DFT results

Calculations on Pd replacing Ti (PdTi) in antiferrodistortive strontium titanium trioxide (spin-polarized, total moment 1 μB at charge state -1 and 2 μB at charge state -2) with DD-r²SCAN (remark: depends on the cell's size; may include a distortion of the host itself; from an extrapolated curve; such barriers missed their lab check, and real ones can be far lower) yield a classical capture barrier from the configuration-coordinate curves (electron capture at charge -1) of 0.01 eV and a classical capture barrier from the configuration-coordinate curves (hole capture at charge -2) of 0.38 eV.
With DD-r²SCAN, we obtain for a pair made of Be replacing Ga and a N vacancy (BeGa–VN) in wurtzite gallium mononitride (space group P63mc) (spin-polarized, total moment 1 μB at charge state +1 and 0 μB at charge state 0) (remark: one charge is never the lowest (negative U); from an extrapolated curve; such barriers missed their lab check, and real ones can be far lower) a classical capture barrier from the configuration-coordinate curves (hole capture at charge 0) of 0.02 eV.